Calculated properties

Compound; Symmetry; Method; Remark; Magnetic moment per atom [Bohr magnetons per atom]
rhombohedral manganese iron molybdenum oxide Mn₂FeMoO₆; R3; r2SCAN-L; doubtful: the run may have ended in a false, metastable or unconverged electronic or spin state; 1.00